DFT results

formula, symmetry, functional, net spin moment [μB per atom]
CsNpVO6, Imma, r2SCAN, 0.00
TlNiSbS3, P21/m, r2SCAN+rVV10, 0.00